DFT results

Sn5CdTeS5 [#8] by DFT (PBEsol) => volume 24.6 Å³/atom
β-tungsten monoboride, substitutional aluminum impurity at the boron site (AlB), substituted fraction x = 1/14 by SevenNet-0 (machine-learned potential) => substitution energy 1.33 eV